Calculated properties

bimolecular gas-phase insertion step SiF$_2$ + Ga(CH$_3$)$_3$ → Ga(SiF$_2$CH$_3$)(CH$_3$)$_2$ by ωB97X-D3(BJ) → Hirshfeld charge on Ga in the product 0.43 e, Hirshfeld charge on Si in the product 0.36 e